{"formula": "TaYSrBaO6", "sg": "P21", "xc": "DD-RSH-CAM with spin-orbit coupling", "theoretical excess of the smallest direct bandgap over the fundamental bandgap at the DD-RSH-CAM level [eV]": 0.05}
{"formula": "K2O", "sg": "P63/mmc", "xc": "DD-RSH-CAM", "theoretical excess of the smallest direct bandgap over the fundamental bandgap at the DD-RSH-CAM level [eV]": 0.00}
{"formula": "Be2ZnSi3N6", "sg": "Cm", "xc": "DD-RSH-CAM with spin-orbit coupling", "theoretical excess of the smallest direct bandgap over the fundamental bandgap at the DD-RSH-CAM level [eV]": 0.50}
{"formula": "NaSbO3", "sg": "C2/m", "xc": "DD-RSH-CAM with spin-orbit coupling", "theoretical excess of the smallest direct bandgap over the fundamental bandgap at the DD-RSH-CAM level [eV]": 0.00}
{"formula": "ScInB2O6", "sg": "R-3", "xc": "DD-RSH-CAM with spin-orbit coupling", "theoretical excess of the smallest direct bandgap over the fundamental bandgap at the DD-RSH-CAM level [eV]": 0.30}
{"formula": "W2BaO7", "sg": "C2/c", "xc": "DD-RSH-CAM with spin-orbit coupling", "theoretical excess of the smallest direct bandgap over the fundamental bandgap at the DD-RSH-CAM level [eV]": 0.08}
{"formula": "S", "sg": "C2", "xc": "DD-RSH-CAM", "theoretical excess of the smallest direct bandgap over the fundamental bandgap at the DD-RSH-CAM level [eV]": 0.06}
{"formula": "AcS2", "sg": "C2/m", "xc": "DD-RSH-CAM with spin-orbit coupling", "theoretical excess of the smallest direct bandgap over the fundamental bandgap at the DD-RSH-CAM level [eV]": 0.55}
{"formula": "β-Ca3N2", "xc": "DD-RSH-CAM", "theoretical excess of the smallest direct bandgap over the fundamental bandgap at the DD-RSH-CAM level [eV]": 0.07}
{"formula": "LaF3", "sg": "P-3m1", "xc": "DD-RSH-CAM with spin-orbit coupling", "theoretical excess of the smallest direct bandgap over the fundamental bandgap at the DD-RSH-CAM level [eV]": 0.04}
{"formula": "InLi3P2", "sg": "I-42d", "xc": "DD-RSH-CAM with spin-orbit coupling", "theoretical excess of the smallest direct bandgap over the fundamental bandgap at the DD-RSH-CAM level [eV]": 0.00}
{"formula": "AlPO4", "sg": "I41", "xc": "DD-RSH-CAM", "theoretical excess of the smallest direct bandgap over the fundamental bandgap at the DD-RSH-CAM level [eV]": 0.48}
{"formula": "Ba5B3O9Br", "sg": "C2221", "xc": "DD-RSH-CAM with spin-orbit coupling", "theoretical excess of the smallest direct bandgap over the fundamental bandgap at the DD-RSH-CAM level [eV]": 0.08}
{"formula": "MgGeO3", "sg": "P21/m", "xc": "DD-RSH-CAM with spin-orbit coupling", "theoretical excess of the smallest direct bandgap over the fundamental bandgap at the DD-RSH-CAM level [eV]": 0.05}
{"formula": "MgCN2", "sg": "C2/m", "xc": "DD-RSH-CAM", "theoretical excess of the smallest direct bandgap over the fundamental bandgap at the DD-RSH-CAM level [eV]": 0.16}
{"formula": "KCN", "sg": "P4/mmm", "xc": "DD-RSH-CAM", "theoretical excess of the smallest direct bandgap over the fundamental bandgap at the DD-RSH-CAM level [eV]": 0.01}
{"formula": "Al2ZnSe4", "sg": "C2/m", "xc": "DD-RSH-CAM with spin-orbit coupling", "theoretical excess of the smallest direct bandgap over the fundamental bandgap at the DD-RSH-CAM level [eV]": 0.42}
{"formula": "GeO2", "sg": "C2/m", "xc": "DD-RSH-CAM with spin-orbit coupling", "theoretical excess of the smallest direct bandgap over the fundamental bandgap at the DD-RSH-CAM level [eV]": 0.07}
{"formula": "Bi2O3", "sg": "R3", "xc": "DD-RSH-CAM with spin-orbit coupling", "theoretical excess of the smallest direct bandgap over the fundamental bandgap at the DD-RSH-CAM level [eV]": 0.09}
{"formula": "Cs2ZnGe4S10", "sg": "I-4", "xc": "DD-RSH-CAM with spin-orbit coupling", "theoretical excess of the smallest direct bandgap over the fundamental bandgap at the DD-RSH-CAM level [eV]": 0.21}
{"formula": "Ga2O3", "sg": "Cc", "xc": "DD-RSH-CAM with spin-orbit coupling", "theoretical excess of the smallest direct bandgap over the fundamental bandgap at the DD-RSH-CAM level [eV]": 0.00}